Calculated properties

Mg4HgIn (space group Amm2) was studied in PBEsol, where its phonon-limited resistivity at 300 K along the best direction equals 7.33 μΩ cm, its ratio of the highest to the lowest resistivity by direction equals 1.20, its phonon-limited resistivity at 77 K by Ziman's formula equals 1.56 μΩ cm, its rise of the phonon-limited resistivity with temperature at 300 K equals 0.35 % per K, its Drude lifetime of the electrons at 300 K equals 10.3 fs and its plasma energy in PBEsol equals 7.75 eV.

Within PBEsol, ThGe (space group Fm-3m) is found to have a phonon-limited resistivity at 300 K along the best direction of 28.68 μΩ cm, a ratio of the highest to the lowest resistivity by direction of 1.00, a phonon-limited resistivity at 77 K by Ziman's formula of 4.73 μΩ cm, a rise of the phonon-limited resistivity with temperature at 300 K of 0.357 % per K, a Drude lifetime of the electrons at 300 K of 50.7 fs and a plasma energy in PBEsol of 1.83 eV.

fcc ScH2 was studied in PBEsol, where its phonon-limited resistivity at 300 K along the best direction equals 11.08 μΩ cm, its ratio of the highest to the lowest resistivity by direction equals 1.00, its phonon-limited resistivity at 77 K by Ziman's formula equals 0.78 μΩ cm, its rise of the phonon-limited resistivity with temperature at 300 K equals 0.456 % per K, its Drude lifetime of the electrons at 300 K equals 19.3 fs and its plasma energy in PBEsol equals 4.79 eV.

Within PBEsol, AlZr2C MAX phase is found to have a phonon-limited resistivity at 300 K along the best direction of 15.01 μΩ cm, a ratio of the highest to the lowest resistivity by direction of 4.19, a phonon-limited resistivity at 77 K by Ziman's formula of 2.62 μΩ cm, a rise of the phonon-limited resistivity with temperature at 300 K of 0.39 % per K, a Drude lifetime of the electrons at 300 K of 17.0 fs and a plasma energy in PBEsol of 3.78 eV.

InCa2Li (space group Fm-3m) was studied in PBEsol, where its phonon-limited resistivity at 300 K along the best direction equals 59.00 μΩ cm, its ratio of the highest to the lowest resistivity by direction equals 1.00 and its resistivity at 300 K of a square wire 8 nm wide equals 90.0 μΩ cm.

Within PBEsol, Y2CoRuGa (space group Imm2) is found to have a phonon-limited resistivity at 300 K along the best direction of 37.37 μΩ cm, a ratio of the highest to the lowest resistivity by direction of 1.57, a phonon-limited resistivity at 77 K by Ziman's formula of 8.12 μΩ cm, a rise of the phonon-limited resistivity with temperature at 300 K of 0.35 % per K, a Drude lifetime of the electrons at 300 K of 11.0 fs and a plasma energy in PBEsol of 3.09 eV.

Pt2LaSrSb2 (space group P-3m1) was studied in r2SCAN, where its phonon-limited resistivity at 300 K along the best direction equals 18.39 μΩ cm, its ratio of the highest to the lowest resistivity by direction equals 100.25, its phonon-limited resistivity at 77 K by Ziman's formula in r2SCAN equals 5.78 μΩ cm, its rise of the phonon-limited resistivity with temperature at 300 K in r2SCAN equals 0.345 % per K, its Drude lifetime of the electrons at 300 K in r2SCAN equals 14.5 fs and its plasma energy in r2SCAN equals 3.51 eV.

Within PBEsol, CdRhMg (space group I4mm) is found to have a phonon-limited resistivity at 300 K along the best direction of 6.97 μΩ cm, a ratio of the highest to the lowest resistivity by direction of 1.40, a phonon-limited resistivity at 77 K by Ziman's formula of 1.66 μΩ cm, a rise of the phonon-limited resistivity with temperature at 300 K of 0.35 % per K, a Drude lifetime of the electrons at 300 K of 20.7 fs and a plasma energy in PBEsol of 5.24 eV.